DFT results

* NaGa2Ge2 (I4/mmm): PBE formation enthalpy -0.1 eV atom⁻¹